First-principles data

In the lab, Fe0.5Ni0.5 (alloy, Fm-3m) shows an ordered moment of 2.6 μB (for Fe, neutron diffraction and magnetometry). According to PBE, tetrataenite (FeNi) has a density of states within about 0.4 eV of the Fermi energy of 0.715 states/eV per atom, a DOS spin polarization near E_F of -49.51 % and a largest atomic spin magnetic moment of 2.811 Bohr magnetons. According to LDA, a (001)-oriented surface of TiPtSi (space group Pnma) (thickness t = 14.7 Å) (remark: doubtful: it includes the strain energy of another functional's geometry) has a surface energy γ of 2.84 J/m².